First-principles data

| Compound | Space group | Case | Method | Remark | E_f [eV/atom] |
|---|---|---|---|---|---|
| FMoTe₂ | No. 166 | - | RPA@r2SCAN | doubtful: the cell's symmetry or starting geometry may have kept it from a lower structure | -0.33 |
| CoCuMo₂ | No. 25 | - | DFT (r2SCAN) | - | 0.22 |
| UCuP2 | P4/nmm | - | PET-OMat-S (machine-learned potential) | - | -0.64 |
| ordered Ba₀.₅Sr₀.₅PbBr | No. 166 | 2/2 SL | DFT (r2SCAN) | - | -1.54 |
| LiCuSiS3 | P1 | 2 + 2 superlattice | DFT (PBEsol) | - | -0.77 |
| AuGa₂Re | No. 51 | - | DFT (PBEsol) | - | 0.06 |
| In₂Ru | No. 123 | - | MACE-MPA-0 (machine-learned potential) | - | -0.09 |
| ordered Zn₀.₅Hg₀.₅AsP | No. 160 | 2/2 SL | DFT (PBEsol) | - | 0.14 |
| Ag2Cd2InGa | Pm | - | r2SCAN+SOC | doubtful: it includes the strain energy of another functional's geometry | 0.03 |
| Hf2Ru2SiGe | P-6m2 | 2 + 2 superlattice | MACE-MPA-0 (machine-learned potential) | - | -0.62 |
| InMgZr₂ | No. 123 | - | hybrid DFT (HSE06) | - | -0.22 |
| GaTi₂Zn₃ | No. 166 | - | OFR2 | doubtful: it includes the strain energy of another functional's geometry | -0.31 |
| ordered Mg₀.₅Cd₀.₅At₂ | No. 17 | 2/2 SL | DFT (r2SCAN) | - | -1.03 |
| B₃Mo₂ | No. 63 | - | r2SCAN+SOC | doubtful: it includes the strain energy of another functional's geometry | -0.39 |
| BiGeHgSb | No. 24 | 1/1 SL | DFT (PBEsol) | - | 0.15 |
| Ca₃OSn₂Sr₃ | No. 156 | 1/1 SL | MACE-MPA-0 (machine-learned potential) | - | -1.03 |
| CdInSi₂Sr₄ | No. 25 | 1/1 SL | PET-OMAD-S (machine-learned potential) | - | -0.39 |
| ordered CaSi₀.₅Ge₀.₅O₃ | No. 166 | 2/2 SL | AM05 | doubtful: it includes the strain energy of another functional's geometry | -2.56 |
| BaPdAgSb2 | P4/nmm | - | DFT (PBEsol) | - | -0.72 |
| GaIrSi | No. 10 | 1/1 SL | DFT (PBEsol) | - | -0.45 |
| Sc6SiGeS4 | Pmmn | 2 + 2 superlattice | hybrid DFT (HSE06) | - | -1.70 |
| ordered ZnSi₀.₅Ge₀.₅PSb | No. 1 | 3/3 SL | MACE-MPA-0 (machine-learned potential) | - | -0.11 |
| Sb3TeS | P2/c | 2 + 2 superlattice | PET-OMat-S (machine-learned potential) | - | -0.07 |
| AlCaPd₂ | No. 59 | - | BEEF-vdW | doubtful: it includes the strain energy of another functional's geometry | -0.74 |